Task: estimate the r²SCAN, harmonic result for Rb2Pd3S4 (Fmmm) (element: Rb).
Answer: softest optical mode frequency at the Γ point (r2SCAN, negative for an unstable mode) 54 1/cm, r2SCAN frequency of the highest-lying Γ phonon before the LO-TO correction 356 1/cm, lowest cell-doubling phonon frequency (r2SCAN, negative if imaginary) 21 1/cm, max. imag. phonon freq. (r2SCAN, listed as negative, 0 if none) 0 1/cm, ω_max (r2SCAN) 356 1/cm and r²SCAN mean phonon frequency 174 1/cm

Q: What does r²SCAN, harmonic give for Lu2NbO5(OH) (P-1)?
A: The softest optical mode frequency at the Γ point (r2SCAN, negative for an unstable mode) is -121 1/cm, the r2SCAN frequency of the highest-lying Γ phonon before the LO-TO correction is 3809 1/cm, the lowest cell-doubling phonon frequency (r2SCAN, negative if imaginary) is -121 1/cm, the max. imag. phonon freq. (r2SCAN, listed as negative, 0 if none) is -121 1/cm and the ω_max (r2SCAN) is 3813 1/cm.